DFT results

With r2SCAN shifted to the HSE06 gap, we obtain for BaReO4Cl in Pmn2_1 a lowest photon energy with direct absorption coefficient α_dir ≥ 1 μm⁻¹ of 4.96 eV, a computed absorption onset energy minus bandgap of 0.19 eV, a lowest photon energy with direct absorption coefficient α_dir ≥ 10 μm⁻¹ of 5.28 eV, an optical absorption coefficient for vertical transitions at a wavelength of 589 nm of 0.00 per μm and an ideal solar conversion efficiency of a 0.5 micron thick PV cell without phonon-assisted absorption of 0.0 %.
With r2SCAN+U, we obtain for CsFeBP3O11 in Pnma a K/G of 1.93, a longitudinal acoustic velocity of 6.79 km/s, a transverse elastic wave velocity vt of 3.76 km/s, an average sound speed v_avg of 4.19 km/s, a Debye temperature of 520 K and a minimum lattice thermal conductivity of 1.4 W/m·K.
With r2SCAN, we obtain for Sc6In2N in Fm-3m a σ_abs/V for a small spherical nanoparticle in water at λ = 400–700 nm of 19 μm²/μm³ and a σ_abs/V for a small spherical nanoparticle in water at λ = 700–1350 nm of 5.0 μm²/μm³.
With r2SCAN, we obtain for MnPd7Sb2 in I4/mmm a modulus of the antimony nuclear quadrupole coupling e²Qq/h of 104 MHz and a highest nuclear quadrupole resonance frequency of antimony of 31.3 MHz.
Calculations on Sr2Zn2As3 in C2/m with GW (G₀W₀@r2SCAN) yield a computed band gap Eg of 0.80 eV.
Calculations on BaC2O4 (barium ethanedioate) in P-1 with r2SCAN shifted to the HSE06 gap yield a refractive index in the long-wavelength limit of 1.65, a high-frequency dielectric constant of 2.73, a real part of the complex refractive index at 589 nm of 1.67, a birefringence Δn at long wavelengths of 0.297, a birefringence (λ = 589 nm) of 0.316 and an Abbe value of 52.
Calculations on Sr3Au2Ga9 in Immm with r2SCAN yield a dNN(Ga–Ga) of 2.62 Å, a minimum Au–Ga interatomic distance of 2.64 Å and a minimum Sr–Ga interatomic distance of 3.22 Å.
With r2SCAN, we obtain for TbPdAs in Pnma an imaginary part of the interband dielectric function at 3 eV of 14 and an imaginary part of the interband dielectric function at 5 eV of 9.0.